Computed values

PtMo3Se5Te3 (No. 156) / rev-vdW-DF2 / density: 7.829 g/cm^3 / mean nearest-neighbour distance: 2.600 Å / cell parameter a: 3.410 Å / c lattice constant: 26.55 Å / ⟨d⟩ from the Pt site to its 6 NNs: 2.656 Å
Sn2GeC (No. 156) / PBEsol / density: 6.171 g/cm^3 / mean nearest-neighbour distance: 2.308 Å / cell parameter a: 3.893 Å / c lattice constant: 13.21 Å / ⟨d⟩ from the C site to its 4 NNs: 2.294 Å
Sc3Ga2N5 (No. 139) / PBEsol / density: 5.387 g/cm^3 / mean nearest-neighbour distance: 2.165 Å / cell parameter a: 3.111 Å / c lattice constant: 21.94 Å / ⟨d⟩ from the Ga site to its 6 NNs: 2.191 Å
cubic perovskite KMgF3 / PBE / density: 3.006 g/cm^3 / mean nearest-neighbour distance: 2.194 Å / cell parameter a: 4.051 Å / ⟨d⟩ from the Mg site to its 6 NNs: 2.026 Å [expt.: density = 3.151 g/cm³ (perovskite, single crystal, 298 K, bulk density), a = 4.01 Å (perovskite, cubic or pseudocubic cell)]
TaW2N3 (No. 139) / r2SCAN / density: 15.19 g/cm^3 / mean nearest-neighbour distance: 2.129 Å / cell parameter a: 2.918 Å / c lattice constant: 15.16 Å / ⟨d⟩ from the W site to its 6 NNs: 2.203 Å
In2Ga5N2Sb5 (No. 8) / PBEsol / density: 6.654 g/cm^3 / mean nearest-neighbour distance: 2.418 Å / cell parameter a: 18.70 Å / b: 3.035 Å / c lattice constant: 11.13 Å / cell angle beta (conventional cell): 106.2 °
YTaO4 (No. 115) / PBEsol / density: 8.247 g/cm^3 / mean nearest-neighbour distance: 2.097 Å / cell parameter a: 3.555 Å / c lattice constant: 5.320 Å / ⟨d⟩ from the Y site to its 4 NNs: 2.170 Å [expt.: YTaO4 (phase not stated): density = 7.5 g/cm³ (Nb-activated phosphor)]
AlIn (No. 166) / PBE / density: 5.283 g/cm^3 / mean nearest-neighbour distance: 3.107 Å / cell parameter a: 3.213 Å / c lattice constant: 14.95 Å / shortest In nearest-neighbor distance: 3.107 Å